α-cristobalite SiO2(101) slab with single (Q3) silanols at a coverage of 4.9 nm⁻², V atom (in Cl2HOV; bonded to O and 2 Cl, and to 2 O of the surface) of the adsorbed product of the step O-VCl3* + H2O + H2O → O-VCl2(OH)* + HCl + H2O (earlier: VCl4 binds at O-H and loses Cl as HCl), coverage = 0.61/nm2 by HSE06 ΔSCF on r2SCAN+rVV10 geometries (remark: its lab check passed, but had no case like this; its calibration, in a metal, may not carry over; the product may have lower forms; less sure, as electrons probably drifted into a level that the hole pulls down; about the mean of a spin-split line; less sure for a transition metal in a compound) -> V 2p3/2 BE (vs. E_vac of the adsorbate-free surface, one-point calibration to experiment) 522.74 eV